Calculated properties

According to PBEsol, a selenium dopant on a nitrogen site (site 2 of 3) in Hf3N7Zr4 in R3 (on 1 of 14 sublattice sites) (remark: doubtful) has a substitutional energy of 4.4 eV. According to WC, a silicon dopant on an arsenic site in AlAsB3P3 in Pm (on 1 of 8 sublattice sites) (remark: doubtful: it includes the strain energy of another functional's geometry) has a substitutional energy of 0.5 eV. At the PBEsol level, a palladium dopant on a platinum site in MoPt3Ru3Ta in P-6m2 (on 1 of 9 sublattice sites) shows a substitutional energy of 0.5 eV. According to MACE-MPA-0 (machine-learned potential), Pb substituting for In in CuInSiTe4 in I-4 (1 in 5) has a substitutional energy of 0.7 eV. At the SOGGA level, Pt substituting for Au (site 1 of 2) in Ba8RhAu4 in R-3m (1 in 8) (remark: doubtful: it includes the strain energy of another functional's geometry) shows a substitutional energy of 0.2 eV. According to LDA, a zinc dopant on a gallium site in AlCaGaS4 in C2/c (on 1 of 6 sublattice sites) (remark: doubtful: it includes the strain energy of another functional's geometry) has a substitutional energy of 1.0 eV. According to BLYP, a gallium dopant on a tin site in C6Si5Sn in P-4m2 (on 1 of 4 sublattice sites) (remark: doubtful: it includes the strain energy of another functional's geometry) has a substitutional energy of -1.1 eV. According to HSE06, a phosphorus dopant on an oxygen site in NaO4Pt3 in Pm-3n (on 1 of 16 sublattice sites) (remark: doubtful: it includes the strain energy of another functional's geometry) has a substitutional energy of 2.5 eV. According to BEEF-vdW, La substituting for Sr in Ba5Sr4Ca4 in P-1 (1 in 8) has a substitutional energy of 0.5 eV. At the HSE06 level, a magnesium dopant on an indium site in InPt2ScSr in I-4m2 (on 1 of 5 sublattice sites) shows a substitutional energy of 0.1 eV. According to rVV10, a sulfur dopant on a selenium site (site 2 of 4) in Se2TaTe2W in P3m1 (on 1 of 12 sublattice sites) has a substitutional energy of -0.6 eV. According to MS0, F substituting for O (site 3 of 4) in SrB4O7 in Pmn21 (1 in 28) (remark: doubtful: it includes the strain energy of another functional's geometry) has a substitutional energy of 4.2 eV. According to r2SCAN, a cobalt dopant on a manganese site in GdMn3O12V4 in Im-3 (on 1 of 6 sublattice sites) has a substitutional energy of 2.0 eV. According to PBEsol, Pd substituting for Cu in Cu2HgSnTe4 in I-42m (1 in 8) has a substitutional energy of 0.0 eV. According to r2SCAN+D3(BJ), a copper dopant on a tungsten site in D019 Ir3W (on 1 of 6 sublattice sites) has a substitutional energy of 1.5 eV. At the MACE-MPA-0 (machine-learned potential) level, a tungsten dopant on a titanium site (10-fold site) in Cu4Ti3 in I4/mmm (on 1 of 15 sublattice sites) shows a substitutional energy of 1.7 eV.